Crystal & Symmetry & Functional & Result \\
\hline
Ac$_{2}$F$_{4}$S & R-3m, No. 166 & r²SCAN shifted to the HSE06 gap & n$_{⊥c}$ (λ = 589 nm) 1.93; index of refraction along c at a wavelength of 589 nm 1.90 \\
HO$_{10}$P$_{3}$PrRb & P-1, No. 2 & r²SCAN shifted to the HSE06 gap & principal refractive index at 589 nm (53° from b) 1.60; refractive index at 589 nm for light polarized at 23° to a 1.61; principal refractive index at 589 nm (37° from b) 1.62 \\
tetragonal bismuth oxyiodide & - & r²SCAN+rVV10 shifted to the HSE06 gap & n$_{⊥c}$ (λ = 589 nm) 2.94; index of refraction along c at a wavelength of 589 nm 2.65 \\
Ag$_{8}$F$_{6}$S & R-3, No. 148 & r²SCAN shifted to the HSE06 gap & n$_{⊥c}$ (λ = 589 nm) 2.37; index of refraction along c at a wavelength of 589 nm 2.71 \\